First-principles data

HSE run on La2MgTe3Se (space group Pnma) finished: theoretical lowest direct bandgap = 2.57 eV, density ρ = 4.82 g/cc